Calculations on the vacancy-aluminum pair (V$_\text{N}$–Al$_\text{Si}$) in sinoite (disilicon dinitride oxide) (charge 0, atom: N with 2 Si at 1.69 to 1.70 Å and 1 Al at 1.78 Å, 1.8 Å from the defect) with PBEsol ΔSCF on r2SCAN geometries (remark: such values missed their lab check) yield a N 1s binding energy shift with respect to the pristine bulk of -0.59 eV.
With r²SCAN, we obtain for Al$_{2}$O$_{3}$/Ge(001) interface with a nearby oxygen vacancy (3.4 Å into the amorphous Al2O3 from interface 2, the lower (001) face of Ge against Al2O3, at a site bonded to 3 Al) (remark: one site in one model; a nearby site is lower; a lower state of another sort isn't counted; includes a wider rearrangement of the stack; not converged with the cell's size; a lower structure may be missing; the same calculation in HSE06 missed its lab check) an effective correlation energy U for defect charge q = +1 of -0.19 eV.